DFT results

Task: estimate the HSE06 on r2SCAN geometries result for an O atom (bonded to 1 Ga and 3 Zn; 3.35 Å from the defect) at interstitial H (charge -1; as a hydroxyl; nearest metals Zn at 2.4 Å, Zn at 2.6 Å, Zn at 2.7 Å, Zn at 2.7 Å and Zn at 2.7 Å) in non-crystalline Ga-Zn oxide of metal composition Ga:Zn = 1:5 (remark: such values missed their lab check; a learned potential made the glass; metals trap two of the electrons, and in HSE06 such forms are almost never as stable as charge +1; includes a lasting rearrangement of the glass; the sign means little, as η is near 1).
Answer: ¹⁷O quadrupole coupling constant (C_Q) -1.95 MHz

Q: What does LAK on r2SCAN geometries give for an O atom (bonded to 2 In and 2 Zn; 3.15 Å from the defect) at an O vacancy with one H 3.0 Å away (charge -1; as H on metal; the missing O was bonded to 1 In and 2 Zn; the metals nearest to the vacant site are In at 1.5 Å, Zn at 1.7 Å, Zn at 2.6 Å, Ga at 3.1 Å and Zn at 3.1 Å) in non-crystalline In–Ga–Zn oxide with [In]:[Ga]:[Zn] = 1:1:4 (remark: such values missed their lab check; a learned potential made the glass; metals trap two of the electrons, and in HSE06 such forms are almost never as stable as charge +1)?
A: The ¹⁷O quadrupole coupling constant (C_Q) is 2.64 MHz.

Task: estimate the HSE06 on r2SCAN geometries result for an O atom (bonded to 1 In and 2 Ga; 2.95 Å from the defect) at an O vacancy holding one H (charge -1; as H on metal; the missing O was bonded to 3 Ga; nearest metals Ga at 1.8 Å, Ga at 1.8 Å, Ga at 2.0 Å, Ga at 3.3 Å and Ga at 3.6 Å) in amorphous In-Ga oxide (In:Ga = 1:5) (remark: such values missed their lab check; a learned potential made the glass; metals trap two of the electrons, and in HSE06 such forms are almost never as stable as charge +1).
Answer: ¹⁷O quadrupole coupling constant (C_Q) 6.20 MHz

Task: estimate the r²SCAN result for an O atom (bonded to 3 In and 1 Ga; 2.98 Å from the defect) at interstitial H (charge +1; as a hydroxyl; nearest metals Zn at 2.5 Å, In at 2.7 Å, In at 2.8 Å, In at 2.8 Å and In at 3.4 Å) in amorphous In-Ga-Zn oxide (In:Ga:Zn = 10:1:1) (remark: such values missed their lab check; a learned potential made the glass).
Answer: ¹⁷O quadrupole coupling constant (C_Q) -2.42 MHz and quadrupolar asymmetry parameter η$_Q$ 0.55

Task: estimate the LAK on r2SCAN geometries result for an O atom (bonded to 3 Ga; 2.30 Å from the defect) at interstitial H (charge -1; as H on metal; nearest metals Ga at 1.6 Å, Ga at 2.0 Å, Ga at 2.7 Å, Ga at 2.9 Å and Ga at 2.9 Å) in am-Ga$_2$O$_3$ (remark: such values missed their lab check; a learned potential made the glass; usually not the lowest form at this charge).
Answer: ¹⁷O quadrupole coupling constant (C_Q) 5.45 MHz

Q: What does LAK on r2SCAN geometries give for an O atom (bonded to 2 In and 2 Zn; 3.87 Å from the defect) at interstitial H (charge +1; as a hydroxyl; nearest metals In at 2.4 Å, In at 2.4 Å, Ga at 2.4 Å, Zn at 2.6 Å and Zn at 3.2 Å) in non-crystalline In–Ga–Zn oxide with [In]:[Ga]:[Zn] = 3:1:2 (remark: such values missed their lab check; a learned potential made the glass; the sign means little, as η is near 1)?
A: The ¹⁷O quadrupole coupling constant (C_Q) is 2.10 MHz.

Q: What does r²SCAN give for an O atom (bonded to 3 In and 1 Ga; 3.39 Å from the defect) at an O vacancy holding one H (charge -1; as H on metal; the missing O was bonded to 1 In, 1 Ga and 1 Zn; nearest metals Ga at 1.7 Å, Zn at 1.7 Å, In at 2.4 Å, Ga at 2.6 Å and In at 2.9 Å) in amorphous InGaZnO4 (remark: such values missed their lab check; a learned potential made the glass; it may ionize in a larger cell; metals trap two of the electrons, and in HSE06 such forms are almost never as stable as charge +1; the sign means little, as η is near 1)?
A: The ¹⁷O quadrupole coupling constant (C_Q) is -2.25 MHz and the quadrupolar asymmetry parameter η$_Q$ is 0.97.

Task: estimate the r²SCAN result for an O atom (bonded to 1 In and 2 Zn; to 1 In and 3 Zn without the defect; 2.99 Å from the defect) at interstitial H (charge -1; as H on metal; nearest metals Zn at 1.6 Å, Zn at 1.6 Å, Zn at 2.6 Å, Zn at 2.7 Å and Zn at 2.9 Å) in non-crystalline In-Zn oxide of metal composition In:Zn = 1:5 (remark: such values missed their lab check; a learned potential made the glass; the structure isn't a minimum in HSE06; usually not the lowest form at this charge; includes a lasting rearrangement of the glass).
Answer: ¹⁷O quadrupole coupling constant (C_Q) -3.02 MHz and quadrupolar asymmetry parameter η$_Q$ 0.36

Task: estimate the LAK on r2SCAN geometries result for an O atom (bonded to 3 In and 1 Ga; 3.01 Å from the defect) at an O vacancy (charge 0; the missing O was bonded to 1 In, 1 Ga and 1 Zn; nearest metals Ga at 1.7 Å, In at 1.8 Å, Zn at 1.9 Å, Ga at 3.7 Å and In at 4.0 Å) in non-crystalline In–Ga–Zn oxide with [In]:[Ga]:[Zn] = 1:2:1 (remark: such values missed their lab check; a learned potential made the glass).
Answer: ¹⁷O quadrupole coupling constant (C_Q) -2.76 MHz

Task: estimate the r²SCAN result for an O atom (bonded to 3 In at 2.08 to 2.13 Å) in non-crystalline In-Zn oxide of metal composition In:Zn = 1:1 (defect-free, quenched sample 6) (remark: such values missed their lab check; a learned potential made the glass).
Answer: ¹⁷O quadrupole coupling constant (C_Q) 5.24 MHz and quadrupolar asymmetry parameter η$_Q$ 0.22

Task: estimate the HSE06 on r2SCAN geometries result for an O atom (bonded to 1 Ga and 3 Zn; 3.10 Å from the defect) at interstitial H (charge -1; as a hydroxyl; nearest metals Zn at 2.5 Å, Zn at 2.5 Å, Zn at 2.7 Å, Ga at 2.8 Å and In at 3.1 Å) in amorphous In-Ga-Zn oxide (In:Ga:Zn = 1:1:2) (remark: such values missed their lab check; a learned potential made the glass; it may ionize in a larger cell; metals trap two of the electrons, and in HSE06 such forms are almost never as stable as charge +1; includes a lasting rearrangement of the glass).
Answer: ¹⁷O quadrupole coupling constant (C_Q) -3.54 MHz

Q: What does LAK on r2SCAN geometries give for an O atom (bonded to 2 In and 2 Zn; 3.87 Å from the defect) at interstitial H (charge +1; as a hydroxyl; nearest metals Zn at 2.3 Å, In at 2.6 Å, In at 2.7 Å, In at 2.8 Å and In at 3.0 Å) in amorphous In-Zn oxide (In:Zn = 2:1) (remark: such values missed their lab check; a learned potential made the glass)?
A: The ¹⁷O quadrupole coupling constant (C_Q) is 1.44 MHz.

Task: estimate the HSE06 on r2SCAN geometries result for an O atom (bonded to 3 Ga; to 4 Ga without the defect; 2.30 Å from the defect) at an O vacancy holding one H (charge -1; as H on metal; the missing O was bonded to 2 Ga and 2 Zn; nearest metals Zn at 1.6 Å, Ga at 1.8 Å, Ga at 2.1 Å, Zn at 2.2 Å and Ga at 3.2 Å) in amorphous Ga-Zn oxide (Ga:Zn = 5:1) (remark: such values missed their lab check; a learned potential made the glass; metals trap two of the electrons).
Answer: ¹⁷O quadrupole coupling constant (C_Q) 4.51 MHz

Task: estimate the HSE06 on r2SCAN geometries result for an O atom (bonded to 2 In and 1 Ga; 2.82 Å from the defect) at an O vacancy holding two H (charge 0; as two H on metals; the missing O was bonded to 2 In and 2 Zn; nearest metals In at 2.2 Å, In at 2.2 Å, Zn at 2.4 Å, Zn at 3.1 Å and Zn at 3.1 Å) in non-crystalline In–Ga–Zn oxide with [In]:[Ga]:[Zn] = 2:1:3 (remark: such values missed their lab check; a learned potential made the glass).
Answer: ¹⁷O quadrupole coupling constant (C_Q) 3.99 MHz

Q: What does HSE06 on r2SCAN geometries give for an O atom (bonded to 3 In; 3.00 Å from the defect) at an O vacancy with one H 3.7 Å away (charge -1; as H on metal; the missing O was bonded to 2 In and 1 Ga; the metals nearest to the vacant site are In at 2.0 Å, In at 2.0 Å, In at 3.4 Å, In at 3.4 Å and In at 3.5 Å) in non-crystalline In-Ga oxide of metal composition In:Ga = 3:1 (remark: such values missed their lab check; a learned potential made the glass; metals trap two of the electrons, and in HSE06 such forms are almost never as stable as charge +1)?
A: The ¹⁷O quadrupole coupling constant (C_Q) is 4.23 MHz.

Q: What does r²SCAN give for an O atom (bonded to 4 In at 2.08 to 2.30 Å) in amorphous In-Zn oxide (In:Zn = 5:1) (defect-free, quenched sample 4) (remark: such values missed their lab check; a learned potential made the glass)?
A: The ¹⁷O quadrupole coupling constant (C_Q) is -2.55 MHz and the quadrupolar asymmetry parameter η$_Q$ is 0.26.

Q: What does r²SCAN give for an O atom (neighbours Zn at 1.94 Å (which has 3 O), In at 2.14 Å (6 O), In at 2.14 Å (6 O); 2.99 Å from the defect) at an O vacancy with one H 2.9 Å away (charge -1; as H on metal; the missing O was bonded to 3 In and 1 Zn; the metals nearest to the vacant site are In at 1.9 Å, In at 2.1 Å, Zn at 2.2 Å, In at 2.2 Å and In at 3.6 Å) in non-crystalline In–Ga–Zn oxide with [In]:[Ga]:[Zn] = 4:1:1 (remark: such values missed their lab check; a learned potential made the glass; it may ionize in a larger cell; metals trap two of the electrons, and in HSE06 such forms are almost never as stable as charge +1)?
A: The ¹⁷O quadrupole coupling constant (C_Q) is 3.02 MHz and the quadrupolar asymmetry parameter η$_Q$ is 0.70.

Q: What does HSE06 on r2SCAN geometries give for an O atom (bonded to 2 In and 2 Ga at 1.93 to 2.25 Å) in amorphous In-Ga oxide (In:Ga = 1:2) (defect-free, quenched sample 4) (remark: such values missed their lab check; a learned potential made the glass)?
A: The ¹⁷O quadrupole coupling constant (C_Q) is -3.59 MHz.

Task: estimate the r²SCAN result for an O atom (bonded to 1 In and 3 Zn at 1.95 to 2.27 Å) in non-crystalline In-Zn oxide of metal composition In:Zn = 1:2 (defect-free, quenched sample 3) (remark: such values missed their lab check; a learned potential made the glass).
Answer: ¹⁷O quadrupole coupling constant (C_Q) -2.41 MHz and quadrupolar asymmetry parameter η$_Q$ 0.23

Q: What does LAK on r2SCAN geometries give for an O atom (bonded to 2 Ga and 1 Zn; 3.06 Å from the defect) at an O vacancy with one H 2.2 Å away (charge -1; as H on metal; the missing O was bonded to 1 Ga and 3 Zn; the metals nearest to the vacant site are Ga at 1.5 Å, Zn at 1.7 Å, Zn at 1.8 Å, Zn at 2.0 Å and Ga at 3.3 Å) in non-crystalline Ga-Zn oxide of metal composition Ga:Zn = 1:1 (remark: such values missed their lab check; a learned potential made the glass; metals trap two of the electrons)?
A: The ¹⁷O quadrupole coupling constant (C_Q) is 4.77 MHz.

Task: estimate the r²SCAN result for an O atom (bonded to 3 In and 1 Zn at 2.03 to 2.22 Å) in non-crystalline In–Ga–Zn oxide with [In]:[Ga]:[Zn] = 3:2:1 (defect-free, quenched sample 5) (remark: such values missed their lab check; a learned potential made the glass).
Answer: ¹⁷O quadrupole coupling constant (C_Q) -2.40 MHz and quadrupolar asymmetry parameter η$_Q$ 0.63

Q: What does HSE06 on r2SCAN geometries give for an O atom (bonded to 2 In, 1 Ga and 1 Zn; 3.98 Å from the defect) at interstitial H (charge +1; as a hydroxyl; nearest metals Ga at 2.4 Å, In at 2.6 Å, Ga at 2.6 Å, In at 2.9 Å and In at 2.9 Å) in amorphous In-Ga-Zn oxide (In:Ga:Zn = 3:1:1) (remark: such values missed their lab check; a learned potential made the glass)?
A: The ¹⁷O quadrupole coupling constant (C_Q) is -2.19 MHz.

Q: What does r²SCAN give for an O atom (bonded to 2 Ga and 1 Zn; to 3 Ga without the defect; 2.88 Å from the defect) at an O vacancy holding one H (charge -1; as H on metal; the missing O was bonded to 3 Ga; nearest metals Ga at 1.5 Å, Ga at 2.1 Å, Ga at 2.4 Å, Ga at 3.7 Å and Ga at 3.8 Å) in non-crystalline In–Ga–Zn oxide with [In]:[Ga]:[Zn] = 1:4:1 (remark: such values missed their lab check; a learned potential made the glass; metals trap two of the electrons, and in HSE06 such forms are almost never as stable as charge +1)?
A: The ¹⁷O quadrupole coupling constant (C_Q) is 4.83 MHz and the quadrupolar asymmetry parameter η$_Q$ is 0.24.

Task: estimate the r²SCAN result for an O atom (bonded to 1 In and 2 Ga at 1.84 to 2.18 Å) in non-crystalline In–Ga–Zn oxide with [In]:[Ga]:[Zn] = 1:3:2 (defect-free, quenched sample 6) (remark: such values missed their lab check; a learned potential made the glass).
Answer: ¹⁷O quadrupole coupling constant (C_Q) -3.63 MHz and quadrupolar asymmetry parameter η$_Q$ 0.13

Q: What does r²SCAN give for an O atom (bonded to 1 In, 1 Ga and 1 Zn; 3.28 Å from the defect) at an O vacancy holding one H (charge -1; as H on metal; the missing O was bonded to 1 In, 1 Ga and 2 Zn; nearest metals Ga at 1.7 Å, Zn at 1.9 Å, Zn at 1.9 Å, In at 2.6 Å and Ga at 3.2 Å) in non-crystalline In–Ga–Zn oxide with [In]:[Ga]:[Zn] = 4:2:3 (remark: such values missed their lab check; a learned potential made the glass; metals trap two of the electrons, and in HSE06 such forms are almost never as stable as charge +1)?
A: The ¹⁷O quadrupole coupling constant (C_Q) is 6.06 MHz and the quadrupolar asymmetry parameter η$_Q$ is 0.21.

Q: What does LAK on r2SCAN geometries give for an O atom (bonded to 1 Ga and 2 Zn; 3.33 Å from the defect) at interstitial H (charge -1; as a hydroxyl; nearest metals Ga at 2.4 Å, Zn at 2.5 Å, Ga at 2.7 Å, Zn at 2.8 Å and Ga at 2.9 Å) in non-crystalline Ga-Zn oxide of metal composition Ga:Zn = 2:1 (remark: such values missed their lab check; a learned potential made the glass; metals trap two of the electrons; includes a lasting rearrangement of the glass)?
A: The ¹⁷O quadrupole coupling constant (C_Q) is 4.10 MHz.

Q: What does r²SCAN give for an O atom (bonded to 3 In at 2.02 to 2.15 Å) in non-crystalline In-Ga oxide of metal composition In:Ga = 2:1 (defect-free, quenched sample 5) (remark: such values missed their lab check; a learned potential made the glass)?
A: The ¹⁷O quadrupole coupling constant (C_Q) is 5.04 MHz and the quadrupolar asymmetry parameter η$_Q$ is 0.25.

Task: estimate the r²SCAN result for an O atom (bonded to 1 In, 1 Ga and 2 Zn; 3.94 Å from the defect) at interstitial H (charge +1; as a hydroxyl; nearest metals In at 2.6 Å, In at 2.6 Å, In at 2.7 Å, In at 2.7 Å and In at 2.8 Å) in non-crystalline In–Ga–Zn oxide with [In]:[Ga]:[Zn] = 5:1:3 (remark: such values missed their lab check; a learned potential made the glass).
Answer: ¹⁷O quadrupole coupling constant (C_Q) 2.79 MHz and quadrupolar asymmetry parameter η$_Q$ 0.67

Q: What does r²SCAN give for an O atom (bonded to 2 Ga; to 2 Ga and 1 Zn without the defect; 1.68 Å from the defect) at interstitial H (charge -1; as a hydroxyl; nearest metals Zn at 2.4 Å, Zn at 2.4 Å, Ga at 2.6 Å, In at 2.7 Å and Ga at 3.0 Å) in non-crystalline In–Ga–Zn oxide with [In]:[Ga]:[Zn] = 1:3:6 (remark: such values missed their lab check; a learned potential made the glass; metals trap two of the electrons, and in HSE06 such forms are almost never as stable as charge +1; includes a lasting rearrangement of the glass)?
A: The ¹⁷O quadrupole coupling constant (C_Q) is -4.82 MHz and the quadrupolar asymmetry parameter η$_Q$ is 0.71.

Task: estimate the r²SCAN result for an O atom (bonded to 2 In and 3 Zn; to 2 In and 4 Zn without the defect; 2.41 Å from the defect) at an O vacancy (charge +2; the missing O was bonded to 2 In and 2 Zn; nearest metals Zn at 2.1 Å, In at 2.2 Å, In at 2.3 Å, Zn at 2.4 Å and Zn at 3.2 Å) in non-crystalline In–Ga–Zn oxide with [In]:[Ga]:[Zn] = 5:1:6 (remark: such values missed their lab check; a learned potential made the glass).
Answer: ¹⁷O quadrupole coupling constant (C_Q) -2.81 MHz and quadrupolar asymmetry parameter η$_Q$ 0.67

Task: estimate the LAK on r2SCAN geometries result for an O atom (bonded to 1 In and 2 Ga; 3.90 Å from the defect) at interstitial H (charge -1; as H on metal; nearest metals Ga at 1.5 Å, In at 2.3 Å, Ga at 3.2 Å, In at 3.3 Å and Ga at 3.3 Å) in non-crystalline In-Ga oxide of metal composition In:Ga = 1:1 (remark: such values missed their lab check; a learned potential made the glass; usually not the lowest form at this charge).
Answer: ¹⁷O quadrupole coupling constant (C_Q) 4.23 MHz

Task: estimate the r²SCAN result for an O atom (bonded to 1 Ga and 3 Zn; 3.63 Å from the defect) at interstitial H (charge -1; as a hydroxyl; nearest metals Ga at 2.4 Å, Zn at 2.5 Å, Zn at 2.5 Å, Zn at 2.7 Å and Zn at 2.7 Å) in non-crystalline Ga-Zn oxide of metal composition Ga:Zn = 1:2 (remark: such values missed their lab check; a learned potential made the glass; metals trap two of the electrons, and in HSE06 such forms are almost never as stable as charge +1; includes a lasting rearrangement of the glass).
Answer: ¹⁷O quadrupole coupling constant (C_Q) 3.41 MHz and quadrupolar asymmetry parameter η$_Q$ 0.47